Calculated properties

Task: estimate the ωB97M-V/SMD//B3LYP-D4 result for the third transition state in the aqueous cleavage of the Si-O bond of Si(OH)2-O in the ring Si(OH)2O(SiH2O)3 (a cluster model of SiO2) by HF with HCl (3 further explicit waters, etchant at 1 mol/L, its parts already together, associative path; at this point: H transfer).
Answer: Wiberg bond order (WBO) of the silicon–oxygen bond to the leaving group 0.39, q_IAO(central Si) 1.94 e and leaving-oxygen IAO charge -0.86 e

Q: What does harmonic transition-state theory on RPBE//rev-vdW-DF2 give for the reaction Ru(MeCp)2* → Ru(cyclo[C(CH2)CHCHCHCH])(MeCp)* + H* on Ru(0001) precovered with 7.5 O per nm² (slab cell with a surface area of 1.59 nm²) (remark: the barrier may be too high, as the path starts above the reactants' lowest state; any barrier to entering the layer is left out; may be too fast, as any rise to the separated fragments isn't counted)?
A: The log10 of the reactive sticking probability at 300 °C, assuming no blocking by the layer is -18.6.

Task: estimate the DD-RSH-CAM result for substitutional Nb on the Al site in cubic Al3InAs4 (P-43m) (chemically ordered alloy).
Answer: lower limit of the stable charge states -1 e

Task: estimate the LAK on r²SCAN geometries result for an O atom (bonded to 3 Ga; 2.93 Å from the defect) at interstitial H (charge -1; as a hydroxyl; nearest metals Ga at 2.4 Å, Ga at 2.5 Å, Ga at 2.8 Å, Ga at 3.0 Å and Ga at 3.0 Å) in amorphous Ga2O3 (remark: such values missed their lab check; a learned potential made the glass; metals trap two of the electrons; includes a lasting rearrangement of the glass).
Answer: oxygen-17 quadrupolar coupling C_Q 4.89 MHz

Q: What does PBEsol on r²SCAN+rVV10 geometries give for a free-standing (010) film of 4 cation layers cut from polar orthorhombic (Pca21) Hf0.5Zr0.5O2 (polar axis c, Hf and Zr in alternate planes, with 2 × (O replaced by 2 F) on each face per 27 Å² cell) (remark: not checked against measurements; the bare film is only metastable; it may have no barrier to the lower form; only metastable)?
A: The energy of the exchange reaction between the bare film and HF, evolving H2O, per O replaced by 2 F (negative if exothermic) is -2.232 eV.

Q: What does r²SCAN+rVV10 give for Cl-substituted α-MoO3(010) (initially bare, 0.8 O replaced per nm², 2 Cl per replaced O) (1.29 nm² slab cell) (remark: a rebuilt layer, which a real surface needn't reach; the slab may be too thin)?
A: The no. of broken back bonds (whole cell) is 1.

Task: estimate the PBEsol on r²SCAN geometries result for substitutional Sb on the Co site in cubic cobalt disilicide (Fm-3m) (rich limits from the elemental reference phases or the onset of spontaneous vacancy formation, neglecting secondary compound phases) (remark: not checked against measurements).
Answer: solution energy of Sb under Co-rich conditions, relative to bulk Sb 4.04 eV and solution energy of Sb under Si-rich conditions, relative to bulk Sb 2.30 eV

Task: estimate the HISS result for a near-interface O dangling bond back-bonded to two Hf for amorphous HfO2 on monolayer MoS2 (1.2 Å into the amorphous HfO2 from interface 1, total charge 0, reaction: O-H → bare O + H on a nearby anion) (remark: one path at one site in one model; not checked against measurements).
Answer: ΔE‡ (forward) 1.02 eV, E_TS − E_FS 0.20 eV and reaction energy, ΔE 0.82 eV